CH$_3$C(CH$_2$)NCH* → CH$_2$C(CH$_2$)NCH* + H* on the Ni/Si-terminated NiSi(010) surface (lattice parameters b < a < c) by harmonic transition-state theory on r²SCAN+rVV10//rev-vdW-DF2 (remark: the same calculation in rev-vdW-DF2 missed its lab check on barriers) -> log10 of the forward rate constant in s⁻¹ at 200 °C 3.3, log10 of the forward rate constant in s⁻¹ at 300 °C 4.9, log10 of the forward rate constant in s⁻¹ at 400 °C 6.1, log10 of the backward rate constant in site⁻¹ s⁻¹ at 300 °C and unit coverages 4.6
Ta(CH$_3$OH)(CH$_3$O)$_2$(NH$_2$)(ads) → Ta(CH$_3$O)$_2$(NH$_2$)(ads) + CH$_3$OH(ads) on ε-TaN(10$\bar{1}$1) (N termination) by harmonic transition-state theory on optB88-vdW//rev-vdW-DF2 (remark: the same calculation in rev-vdW-DF2 missed its lab check on barriers) -> log10 of the forward rate constant in s⁻¹ at 200 °C 12.0, log10 of the forward rate constant in s⁻¹ at 300 °C 12.6, log10 of the forward rate constant in s⁻¹ at 400 °C 13.1, log10 of the backward rate constant in site⁻¹ s⁻¹ at 300 °C and unit coverages 5.7
SiH$_2$Cl$_2$* dissociation to SiHCl$_2$* + H* on the (111) face of Si-terminated CoSi$_2$ carrying 1.8 PF$_3$ per nm², periodic surface cell of 1.12 square nanometres by harmonic transition-state theory on optB88-vdW//rev-vdW-DF2 (remark: the same calculation in rev-vdW-DF2 missed its lab check on clean surfaces' barriers) -> log10 of the forward rate constant in s⁻¹ at 200 °C 5.3, log10 of the forward rate constant in s⁻¹ at 300 °C 6.5, log10 of the forward rate constant in s⁻¹ at 400 °C 7.3, log10 of the backward rate constant in site⁻¹ s⁻¹ at 300 °C and unit coverages 1.4, log₁₀ of the reaction probability per gas-surface collision at 300 °C, without blocking by the layer -4.8
the reaction Ru(EtCp)(dmpd)* → Ru(cyclo[C(CHCH3)CHCHCHCH])(dmpd)* + H* on Ru(0001) precovered with 7.5 CO per nm², 1.59 nm² cell, dmpd: 2,4-dimethylpentadienyl by harmonic transition-state theory on rev-vdW-DF2 (remark: this method missed its lab check on clean surfaces' barriers; may be too fast, as any rise to the separated fragments isn't counted) -> log10 of the forward rate constant in s⁻¹ at 200 °C 10.9, log10 of the forward rate constant in s⁻¹ at 300 °C 11.3, log10 of the forward rate constant in s⁻¹ at 400 °C 11.7